r²SCAN gives interstitial F at the Σ5 (310)[001] symmetric tilt grain boundary in θ-CuAl2 (1.1 solute atoms per nm²) (remark: may include another fault beside the boundary) a shortest fluorine-aluminum distance of 1.76 Å and a grain boundary expansion relative to the clean boundary, measured along the boundary normal of 0.04 Å.

DD-PBE0 on HSE06 geometries gives the In(Ga)-S(O) associate in beta-Ga2O3 in No. 12 (charge +1, spin 1/2, on the O site with 3 Ga at a mean 1.91 Å and the Ga site with 6 O at a mean 2.00 Å, about C1 symmetry, nucleus: Ga with 4 O at 1.81 to 1.89 Å, 2.88 Å from the atom with the most spin) (remark: this charge is never the stable one) a ⁶⁹Ga quadrupolar coupling constant CQ of 19.2 MHz and a Voronoi atomic spin population ρ of -0.005 electrons.

r²SCAN gives an In atom (bonded to 5 O at 2.04 to 2.51 Å) in amorphous multicomponent oxide with In, Ga and Zn cations in a mole ratio of 1:4:1 (defect-free, quenched sample 3) (remark: such values missed their lab check, which had only other elements; a learned potential made the glass) an indium-115 quadrupolar coupling C_Q of -295 MHz and an electric-field-gradient (EFG) asymmetry η of 0.47.

GGA-PBEsol gives an isolated W adatom on one Ru layer pseudomorphic with Mo(110) (remark: not checked against measurements; probably depends on the cell's size; the added element's arrangement is assumed) a minimum activation energy for surface diffusion by hopping of 0.709 eV and a surface exchange barrier of 0.500 eV.

rev-vdW-DF2 on r2SCAN+rVV10 geometries gives one triplet O2 molecule in SnO2 in non-crystalline form (at one cell's lowest site, centred 2.3 Å from the nearest atom of the undisturbed glass, closest contact O to O 2.39 Å) (remark: not checked against measurements; a learned potential made the glass; the search can miss sites where the gas takes an electron or reacts) an energy of solution from the gas phase (negative if energetically favourable) of 0.76 eV.

r2SCAN on r2SCAN+rVV10 geometries gives a free-standing θ-Al2O3(001) slab (C2/m) with 6 cation layers (indexed on a 11.8 × 2.9 × 5.6 Å cell, in-plane lattice relaxed, with areas as cut, bare) (remark: not checked against measurements) a surface energy (mean of both faces) of 2.05 J/m².

r²SCAN gives Cr at the Σ5 (210)[001] symmetric tilt grain boundary in fcc Cu (substituting on the most open Cu site, one solute atom per 0.86 nm²) (remark: this method missed its lab check) a ΔE_seg (bulk Cu substitutional reference, negative = exothermic segregation) of -0.34 eV.

HSE06 on r2SCAN geometries predicts that a Ga atom (bonded to 4 O; to 5 O without the defect; 2.16 Å from the defect) at an O vacancy (charge 0; the missing O was bonded to 2 In and 2 Ga; nearest metals Ga at 1.0 Å, Ga at 2.2 Å, In at 2.2 Å, In at 2.8 Å and Ga at 3.2 Å) in amorphous indium-gallium oxide (1:5 In:Ga) (remark: such values missed their lab check; a learned potential made the glass) has a NQCC C_Q for Ga-71 of 22.6 MHz.